DFT results

Zr2Nb3N5 (R-3m) / DFT (PBEsol) (remark: doubtful: it includes the strain energy of another functional's geometry) / formation energy per atom -1.71 eV/atom
ZrTi3Si4 (Cmc2_1) / DFT (r2SCAN) / largest Zr–ligand distance in the first coordination shell 2.849 angstrom
Pb2Sn3C5 (C2) / DFT (PBEsol) / formation energy per atom 1.09 eV/atom
chromium thiophosphate (CrPS4), 2D slab / rVV10 / magnetic moment per atom 0.50 μB per atom